r2SCAN+rVV10 predicts that molybdenum trioxide (space group R3c, rhombohedral) has an E_form of -2.08 eV atom⁻¹. Experiment gives MoO3 (MoO3 type, Pnma) a formation enthalpy of -745.6 kJ/mol (298 K).
r2SCAN meta-GGA gives TiGe₂O₆ (space group P3̄1m, trigonal) an E_form of -2.25 eV atom⁻¹.
r2SCAN meta-GGA predicts that the lithium calcium niobium oxide Li₂CaNb₄O₈ (space group P2/m, monoclinic) has an average volume per atom of 10.9 Å³ per atom.
r2SCAN+rVV10 predicts that Cs₆Rb₂AuTl₆In₅ (space group R3̄c, rhombohedral) has a shear modulus G of 8 GPa and a Young modulus of 19 GPa.
r2SCAN+rVV10 gives LuSe₂S (space group Cmcm, orthorhombic) an average volume per atom of 21.1 Å³ per atom.
r2SCAN meta-GGA predicts that the tungsten rhenium carbide WRe₈C (space group P3m1, trigonal) has an average volume per atom of 13.9 Å³ per atom.
r2SCAN meta-GGA gives MgCu₆Ga₆ intermetallic (space group Immm, orthorhombic) an E_form of -0.13 eV atom⁻¹.
r2SCAN meta-GGA predicts that Mn3CoB4 (space group Cmc21) has a bulk elastic modulus of 236 GPa.
HSE06 hybrid DFT predicts that SiC (space group P-3m1) has a theoretical electronic band gap of 1.05 eV. As measured, SiC (4H, P63mc) has a band gap of 3.28 eV (300 K).
r2SCAN+rVV10 predicts that Bi4MgS7 (space group P-3m1) has a position of the strongest infrared absorption line of 122 cm-1, a maximum IR mode intensity of 3409 km/mol per formula unit, a ΣI_IR/V (all modes) of 30.59 km/mol per Å³, a strength of the most intense infrared absorption line normalised to the summed strength of all lines of 37 % and a maximum phonon frequency ω_max at the Gamma point (no NAC) of 308 cm-1.
r2SCAN+rVV10 predicts that the strontium zirconium nitride SrZr₂N₃ (space group P3̄m1, trigonal) has a minimum ħω_p over polarizations of 3.44 eV, an E_p,mid/E_p,max of the three principal plasma energies of 1, a solar absorptance of a flat surface of 53 %, a visible light transmittance of a film 10 nm thick of 86 %, a plasmonic quality factor −ε_1/ε_2 at 1064 nm of 2.51 and a reflectivity at 1064 nm of 82 %.
r2SCAN meta-GGA gives ordered Mg₀.₅Cd₀.₂₅Zn₀.₂₅S (space group I4̄2m, tetragonal) an average volume per atom of 22.4 Å³ per atom.